Simulation summary

r2SCAN predicts that triclinic ClLuO₄W [P1̄] (evaluated at temperature T = 600 K) has a median free path (heat carriers) of 10 nm, a median speed (heat carriers) of 2.2 km/s and a median lifetime (heat carriers) of 4.0 ps.
r2SCAN gives monoclinic Al₂MgS₆Te [C2/c] (evaluated at temperature T = 300 K) a median free path (heat carriers) of 53 nm, a median speed (heat carriers) of 2.7 km/s and a median lifetime (heat carriers) of 17 ps.